DFT results

formula; case; method; remark; result
pristine GaAs (110) facet; Co atom (bonded to 7 C, and to Ga of the surface) of intact adsorbed CoCp(CO)2, coverage 0.74 × 10¹⁴ cm⁻²; r²SCAN ΔSCF on r²SCAN+rVV10 geometries; "its lab check passed, but had no case like this; its calibration, in a metal, may not carry over; less sure, as electrons probably drifted into a level that the hole pulls down; less sure for a transition metal in a compound"; core-level Co 2p3/2 binding energy (from the vacuum level of the adsorbate-free surface, calibrated to one measured line) 785.97 eV
bare Pt(111) slab; "Co atom (in C6H5CoO; bonded to 6 C, and to 2 Pt of the surface) of the adsorbed product of the step CoCp(CO)2 → Co(C5H5)(CO)* + CO*, coverage 0.94 × 10¹⁴ cm⁻²"; PBEsol ΔSCF on r²SCAN+rVV10 geometries; "its lab check passed, but had no case like this; not fully relaxed in its magnetic state; its calibration, in a metal, may not carry over; the product may have lower forms; less sure for a transition metal in a compound"; core-level Co 2p3/2 binding energy (from the Fermi level, calibrated to one measured line) 778.65 eV
bare Co(0001); "surface Co atom (bonded to 9 Co, and to Ga of the adsorbate; 0.2 Å above the adsorbate-free surface's top heavy atom; one of 3 alike) beside intact adsorbed GaEt3, coverage 1.19 per nm²"; RPBE ΔSCF on r²SCAN+rVV10 geometries; "its lab check passed, but had no case like this; its calibration, in a metal, may not carry over; at best metastable, as a reacted form is lower; about the mean of a spin-split line"; core-level Co 2p3/2 binding energy (from the Fermi level, calibrated to one measured line) 778.13 eV
bare anatase TiO2(101); Co atom (bonded to 7 C) of intact adsorbed CoCp(CO)2, coverage 0.86 per nm²; PBEsol ΔSCF on r²SCAN+rVV10 geometries; "its lab check passed, but had no case like this; its calibration, in a metal, may not carry over; less sure for a transition metal in a compound"; core-level Co 2p3/2 binding energy (from the vacuum level of the adsorbate-free surface, calibrated to one measured line) 786.20 eV
distorted cubic TaN(100) without adsorbates; "Co atom (bonded to 5 C; one of 2 alike) of intact adsorbed dicobalt hexacarbonyl tert-butylacetylene, coverage 0.65 × 10¹⁴ cm⁻²"; PBEsol ΔSCF on r²SCAN+rVV10 geometries; "its lab check passed, but had no case like this; the thin slab distorts; the surface is metastable, as it has a lower form; a lower magnetic state wasn't used; partly dissociated, with a bond stretched by over 18%; the slab is probably too thin, so it may be 0.4 eV off; its calibration, in a metal, may not carry over; less sure for a transition metal in a compound"; core-level Co 2p3/2 binding energy (from the Fermi level, calibrated to one measured line) 779.88 eV
bare Al(111); "Co atom (in C5H5Co; bonded to 5 C, and to 4 Al of the surface) of the adsorbed product of the step Co(C5H5)(CO)* → Co(C5H5)* + CO* (earlier: CoCp(CO)2 dissociates at its bond to CO), coverage 0.91 per nm²"; PBEsol ΔSCF on r²SCAN+rVV10 geometries; "its lab check passed, but had no case like this; its calibration, in a metal, may not carry over; the product may have lower forms; less sure for a transition metal in a compound"; core-level Co 2p3/2 binding energy (from the Fermi level, calibrated to one measured line) 778.56 eV
hydroxylated monoclinic HfO2(-111), with 2.3 terminal OH and 2.3 bridging OH per nm²; "Co atom (in C5H5Co; bonded to 5 C, and to 2 O of the surface) of the adsorbed product of the step O-H* + CoCp2 → O-Co(C5H5)* + CpH, coverage 0.76 per nm²"; r²SCAN ΔSCF on r²SCAN+rVV10 geometries; "its lab check passed, but had no case like this; its calibration, in a metal, may not carry over; the product may have lower forms; less sure, as electrons probably drifted into a level that the hole pulls down; about the mean of a spin-split line; less sure for a transition metal in a compound"; core-level Co 2p3/2 binding energy (from the vacuum level of the adsorbate-free surface, calibrated to one measured line) 784.77 eV
bare CoSi2(111), ending in a Si-Co-Si trilayer; "surface Co atom (bonded to 7 Si, and to N of the adsorbate; 0.4 Å below the adsorbate-free surface's top heavy atom) beside intact adsorbed benzotriazole, coverage 0.91 per nm²"; RPBE ΔSCF on r²SCAN+rVV10 geometries; "its lab check passed, but had no case like this; its calibration, in a metal, may not carry over"; core-level Co 2p3/2 binding energy (from the Fermi level, calibrated to one measured line) 778.65 eV